Simulation summary

crystal & symmetry & functional & result \\
\hline
AlCa2Pt2 & Immm & PBEsol & enthalpy of formation -0.94 eV per atom \\
Lu4N4PdPt & Cmmm & PBEsol & theoretical electronic band gap 0.00 eV \\